Compound; Space group; System; Functional; Volume [Å³ per atom]
trigonal GeSi3; P3m1; -1.5% (0001) biaxial strain; GFN1-xTB (tight binding); 22.1
tetragonal AlC2MgNi6; P4/mmm; 15 GPa; DFT (PBE); 10.2
orthorhombic Ge2Si; Imm2; -; GFN1-xTB (tight binding); 23.5
hexagonal AlLuO6Sc2; P-6m2; 1.5 GPa; r2SCAN meta-GGA; 11.8
melilite-type Ge2MgO7Sr2; -; -; PET-MAD-S 1.6 (machine-learned potential); 14.8
monoclinic Fe4Ni3Pt; C2/m; +2% (001) biaxial strain; DFT (PBEsol); 11.8
ScCo4Si; P-6m2; +1.2% biaxial strain in the (0001) plane; PET-OMat-S (machine-learned potential); 13.1
orthorhombic CGe2; Imma; -; DFT (PBEsol); 15.0